At the DFT (LDA) level, layered hexagonal (held flat) Al0.67Sc0.33N with Hf on 6.25% of the cation sites and compensating vacancies on 2.08% of the cation sites (stress-free, one quasi-random Al28Sc16Hf3N48 cell) (remark: not checked against measurements) shows a lattice constant a of 3.439 Å and a lattice constant c of 4.261 Å. At the DFT-PBEsol level, the Σ9 (114)[1-10] symmetric tilt grain boundary in rock-salt ZrN (remark: not checked against measurements) shows a W_sep of 1.98 J/m^2. According to LAK on r2SCAN geometries, Ge (Fd-3m) with Sn on 0.463% of the Ge sites (2.0×10²⁰ cm⁻³) (periodic array of neutral dopants, at the undoped r2SCAN lattice, no spin-orbit coupling, conduction band edge taken at L) (remark: not checked against measurements) has a conduction band velocity renormalization v/v_undoped at the nominal Fermi level for one electron per dopant (corrected for Brillouin-zone folding) of 1, a spectral weight retained by the unfolded CB at the energy that one electron per dopant would fill it to of 99 %, a Sn contribution to the conduction band at the energy reached by filling it with one electron per dopant of 0.3 % and a site-projected conduction-band weight (replaced atom, before doping, at the level reached with one electron per dopant) of 0.5 %. At the DFT-r2SCAN level, Si substituting for Mo at the Σ3 (111)[1-10] symmetric tilt grain boundary in bcc Mo (one Si atom per 0.17 nm² of boundary, pulled along its normal at 0 K with the lateral lattice held, 30-site bicrystal 4.5 Å across at its narrowest with boundaries 14 Å apart, strain counted from the clean bicrystal's length, tension positive) shows a normal component of stress at 0% extension of 4.8 GPa, a normal component of stress at 3% extension of 12.9 GPa, a normal component of stress at 6% extension of 19.8 GPa, a normal component of stress at 9% extension of 25.2 GPa and a normal component of stress at 12% extension of 28.7 GPa. At the r2SCAN-D4/SMD//B3LYP-D4 with no outer waters level, the formation of [MoO₂(C₂H₃O₃)(OH)(H₂O)] and H₂O from [MoO₂(OH)₂(H₂O)] and C₂H₄O₃ in aqueous solution (ligand, in any protonation state: glycolate) (remark: not checked against measurements, and ωB97M-V/SMD's mean absolute error on binding constants is 8.1 log units) shows a log K at 25 °C of 1.6. At the DFT-r2SCAN level, N_C at a C dangling-bond site backed by three Si atoms near the SiO₂/4H-SiC{0001} interface (1.0 Å into the 4H-SiC from interface 2, the C face, (000-1), of 4H-SiC against SiO2) (remark: one site in one model; shallow levels aren't counted) shows a charge state of lowest formation energy for EF from Ev to Ec of 4H-SiC of 0.00 e. According to detailed balance with unit sticking on r2SCAN+rVV10//rev-vdW-DF2, Al(acac)Cl₂ adsorbed on Al/Ir-terminated IrAl(110) (acac: acetylacetonate) (remark: the same calculation in rev-vdW-DF2 missed its lab check on binding energies; some starts fell apart, so it may be short-lived) has a common logarithm of the desorption rate coefficient k_des in s⁻¹ at 200 °C of -1.8, a common logarithm of the desorption rate coefficient k_des in s⁻¹ at 300 °C of 2.2 and a common logarithm of the desorption rate coefficient k_des in s⁻¹ at 400 °C of 4.9. At the DFT-r2SCAN level, an In atom (neighbours O at 2.05, 2.14, 2.19, 2.20 and 2.54 Å; H at 1.86 Å; nearest metal In at 3.13 Å; 1.86 Å from the defect) at interstitial H (charge -1; as H on metal; nearest metals In at 1.9 Å, In at 1.9 Å, In at 2.7 Å, In at 2.7 Å and In at 3.4 Å) in glassy In₂O₃ (remark: not checked against measurements; a learned potential made the glass; usually not the lowest form at this charge; includes a lasting rearrangement of the glass; without the cell's charged background, about 0.2 eV higher per unit of positive charge; with the core hole its sign may differ) shows an initial-state ΔBE(In 1s) vs. the In mean in the defect-free film of -0.25 eV and a change in the atom's initial-state In 1s binding energy on introducing the defect of 0.00 eV. According to r2SCAN+rVV10, AlMe2(OiPr) adsorbed on bare TiN(100) (coverage 0.86 per nm², intact) has a total Bader charge summed over the adsorbate atoms, net of nuclear charge of 0.01 e and a work function shift upon adsorption of -0.08 eV. At the rev-vdW-DF2 level, the reaction BH₃* + F* → BH₂* + HF* on the W(110) surface (remark: this method missed its lab check) shows an activation barrier with respect to the separately adsorbed reactants of 1.68 eV. At the B2GP-PLYP-D3(BJ)//ωB97X-D3(BJ) level, the reaction BFCl₂(g) + e⁻ → BCl₂(g) + F⁻(g) (remark: not checked against measurements) shows a thermodynamic energy threshold E_thr at 0 K of 3.68 eV. According to ωB97M-V//r2SCAN+rVV10, the reaction MoF6 → MoF5* + F* on Al₂O₃ (amorphous, 7.2 surface F per nm²) (1.11 nm² cell) (remark: not checked against measurements; one patch of a glass that a learned potential made; the slab has a lower form) has a reaction energy with the products still adsorbed, referenced to the separated reactants of -2.08 eV. At the DFT-r2SCAN level, an O vacancy (charge +1; the missing O was bonded to 2 In and 1 Zn; nearest metals In at 2.1 Å, Zn at 2.5 Å, In at 2.5 Å, Ga at 3.1 Å and Ga at 3.6 Å) in a-InGaZnO₄ at a low density of 4.75 g/cm³ (remark: not checked against measurements; a learned potential made the glass; this form is never the stable one in HSE06) shows a root-mean-square width of the entire electron spin resonance spectrum arising from indium, gallium and hydrogen hyperfine interactions of 529.3 mT, a standard deviation σ of the entire In, Ga and H hyperfine pattern in ESR after removing the nucleus with the largest contribution of 27.3 mT and a participation ratio (PR) of the spin density as a fraction of a roughly 170-atom cell of 0.025. According to rev-vdW-DF2 on r2SCAN+rVV10 geometries, one HF molecule in SiO₂ with an amorphous structure (at one cell's lowest site, centred 2.78 Å from the nearest atom of the undisturbed glass, closest contact H to O 1.78 Å) (remark: not checked against measurements; a learned potential made the glass) has an E_sol (vs. free gas, < 0 if bound) of -0.46 eV. According to LAK on r2SCAN geometries, a Ga atom (neighbours O at 1.92, 1.93, 1.94, 1.96 and 2.01 Å; nearest metal Ga at 2.92 Å; 5.17 Å from the defect) at an O vacancy (charge +1; the missing O was bonded to 3 Ga; nearest metals Ga at 1.9 Å, Ga at 2.4 Å, Ga at 3.0 Å, Ga at 3.2 Å and Ga at 3.7 Å) in amorphous Ga2O3 (remark: not checked against measurements; a learned potential made the glass; the isotropic part lacks core polarization; this form is never the stable one in HSE06) has a Fermi contact term of the ⁶⁹Ga nucleus of 80.2 MHz, a principal value of A(⁶⁹Ga) with the smallest magnitude of 77.3 MHz, a ⁶⁹Ga hyperfine principal value (intermediate in magnitude) of 77.8 MHz and a largest-magnitude principal component of the gallium-69 hyperfine interaction of 85.7 MHz. According to r2SCAN+rVV10, rutile TiO₂ with 1 Ti replaced by Mg and 1 oxygen vacancy in a supercell of 8 formula units (lowest arrangement found, (110) film at +2% biaxial strain, space group P1) (remark: not checked against measurements; for one orientation of the dopants) has an energy cost of straining the stress-free cell of 32.2 meV per formula unit and a mean in-plane stress (positive for tension) of 7.1 GPa. According to r2SCAN+rVV10, one HF molecule in phosphosilicate glass with one P to eight Si (modelled as Si32P4O74) (at one cell's lowest site, centred 2.35 Å from the nearest atom of the undisturbed glass, closest contact H to O 1.47 Å, at rest) (remark: the glass is a bond-switching model) has a highest harmonic frequency from the guest-only partial Hessian of 3010 cm-1, a 2nd highest harmonic vibrational wavenumber of the guest in the rigid glass of 910 cm-1, a rigid-host harmonic frequency ω of guest mode 3 (in descending order of frequency) of 860 cm-1, a 4th highest harmonic vibrational wavenumber of the guest in the rigid glass of 290 cm-1, a 5th highest harmonic vibrational wavenumber of the guest in the rigid glass of 140 cm-1 and a 6th highest harmonic vibrational wavenumber of the guest in the rigid glass of 70 cm-1. At the ωB97M-V//ωB97X-D3(BJ) level, the formation of Ga(CH₂)(CH₃)₂ and HCl from Ga(CH₃)₃ and a free Cl atom via gas-phase abstraction shows a κ_Eckart (highest TS, 100 °C) of 1, a κ_Eckart (highest TS, 200 °C) of 1, a κ_Eckart (highest TS, 300 °C) of 1 and a κ_Eckart (highest TS, 400 °C) of 1. According to a collision-limit estimate on CCSD(T)//PBE0-D3(BJ), the gas-phase reaction Ir(hfac)(C2H4)2 → Ir(hfac)(C2H4) + C2H4 (hfac: hexafluoroacetylacetonato) (remark: not checked against measurements) has a common logarithm of an upper bound on the high-pressure-limit rate constant in s⁻¹ at 200 °C of -6.9, a common logarithm of an upper bound on the high-pressure-limit rate constant in s⁻¹ at 300 °C of -2.3 and a common logarithm of an upper bound on the high-pressure-limit rate constant in s⁻¹ at 400 °C of 0.9. According to r2SCAN-D4//ωB97X-D3(BJ), the reactant complex of the gas-phase abstraction Ir(MeCp)(chd) + H → Ir(cyclo[CH2CHCHCHCHCH])(MeCp) + H2 (doublet; chd: 1,3-cyclohexadiene) (remark: not checked against measurements) has a 298 K enthalpy referenced to the isolated reactants of -124.4 kJ mol⁻¹. According to r2SCAN+rVV10, a surface O atom (bonded to Zr, and to Zr of the adsorbate; accepting an H bond from O; 0.4 Å above the adsorbate-free surface's top heavy atom) beside the adsorbed product of the step O-Zr(NEtMe)3* + H2O → O-Zr(NEtMe)2(OH)* + HNEtMe (earlier: Zr(NEtMe)4 binds at O-H and loses NEtMe as HNEtMe) on hydroxyl-covered monoclinic ZrO₂(1̄11) with a bridging OH density of 4.5 × 10¹⁴ cm⁻² (coverage 0.75 per nm²) (remark: the product may have lower forms) has a length of the O–Zr bond of 2.09 Å, an O–Zr bond length to the adsorbate of 1.91 Å and an acceptor···H separation in the H bond accepted from O–H of 2.12 Å. At the PBEsol on HSE06 geometries level, Niᵢ in 4H-silicon carbide (P6₃mc, hexagonal) (4H polytype, charge +2, spin 1, about C3v symmetry, nucleus: Si with 4 C at 1.85 to 1.94 Å and 1 Ni at 2.56 Å, 2.56 Å from the atom with the most spin, mean of 3 alike) (remark: the isotropic part lacks core polarization) shows a Fermi-contact hyperfine coupling a for silicon-29 of -3.71 MHz and an axial component b of the ²⁹Si hyperfine tensor (A∥ = a + 2b) of -0.82 MHz. According to DFT-HSE06, an O vacancy near the interface of amorphous Al2O3 on amorphous In3GaZn2O8 (6.7 Å into the amorphous In3GaZn2O8 from interface 2, total charge +1, reaction: H in the O vacancy → the vacancy + H on a nearby anion) (remark: one path at one site in one model; not checked against measurements) has a forward activation energy of 0.49 eV. At the r2SCAN+rVV10 level, substitutional Nb_Ti at the 180° domain boundary on (100) in tetragonal BaTiO₃ (with a and b clamped to SrTiO3, charge +1, defect at (0.5, 0.5, 0.5) of the non-polar parent's cell, one defect per 65 Å² of wall) shows a min. Nb bond length (most stable DW site) of 1.91 Å, a net Bader charge of Nb at its preferred position at the wall of 2.81 e, a smallest Nb bond length, lower-energy domain of 1.90 Å and a Bader charge on Nb in the energetically favoured domain of 2.81 e. According to r2SCAN-D4//ωB97X-D3(BJ), the gas-phase ion-pair formation e⁻ + LaHEt2 → LaHEt⁺ + C2H5⁻ + e⁻ (remark: not checked against measurements) has a thermodynamic energy threshold E_thr at 0 K of 8.02 eV. According to rev-vdW-DF2, an untwisted (0°) bilayer of SnS₂ atop HfS₂ with the bottom-to-top stacking sequence AbC BcA (sites lettered from the bottom, anions in capitals, strained to a common lattice) (remark: not checked against measurements; sensitive to the choice of valence shells) has a relative energy with respect to AbC AbC stacking of 16.15 meV per unit cell and a perpendicular distance between facing atomic planes of neighbouring layers of 3.053 Å. At the rev-vdW-DF2 level, adsorbed CH₃N(C)CH₂CH₂N(CH₂)CH₃ on Al/Ni-terminated NiAl(110) shows a closest C(ads)–Ni(surf) contact of 1.92 Å, a closest C(ads)–Al(surf) contact of 2.24 Å, a closest N(ads)–Al(surf) contact of 2.14 Å, a maximum C–N bond distance in the adsorbate of 1.51 Å and a r(C–C) within the adsorbate of 1.53 Å. According to r2SCAN+rVV10, the reaction Cl* + H* → HCl(g) (recombinative desorption) at the two atoms of one dimer (Si-Cl and Si-H) on otherwise Cl-covered Si(001)-2×1 (2.36 nm² cell) (remark: the saddle may be that of another motion) has a TS distance between the Cl and H atoms that become bonded of 1.29 Å, a TS bond length of the Si–H bond that is cleaved of 3.32 Å, a TS bond length of the Si–Cl bond that is cleaved of 2.58 Å and a lower bound on ν‡ (imaginary mode, absolute value) of 162 cm-1. At the r2SCAN+rVV10 level, one Co atom on free-standing monolayer 1T-PtSe2 with one Se vacancy in the upper face (at the transition state for passing through) shows a Δz from the sheet mid-plane (positive upward) of 1.78 Å, a net Bader charge of Co of 0.68 e, a Co magnetic moment (Hirshfeld) of 2.38 Bohr magnetons, a total magnetic moment of 3 Bohr magnetons, a r_min(Co–Se) of 2.32 Å and a r_min(Co–Pt) of 2.37 Å. According to DFT (LDA), wurtzite AlN with Dy on 4.17% of the cation sites (stress-free, one quasi-random Al46Dy2N48 cell) (remark: the same calculation in r2SCAN+rVV10 missed its lab check) has an electromechanical coupling factor kt² of 8.7 %. At the DD-PBE0 on HSE06 geometries level, Tiᵢ in baddeleyite-type hafnium oxide (charge -1, spin 1/2, about C1 symmetry, nucleus: Ti with 6 O at 2.05 to 2.64 Å and 3 Hf at 2.51 to 2.79 Å, part of the defect and with the most spin) (remark: transition-metal guests' couplings missed their lab check; the orbital term is left out, and may be large) shows a ⁴⁷Ti anisotropic hyperfine coupling b (A∥ = a + 2b) of -10.6 MHz. According to HSE06 on r2SCAN+rVV10 geometries, wurtzite AlN with Be on 12.5% of the cation sites and compensating vacancies on 4.17% of the N sites (stress-free, one quasi-random Al42Be6N46 cell) (remark: this method missed its lab check) has a computed VBM–CBM gap (counting any defect levels) of 3.28 eV.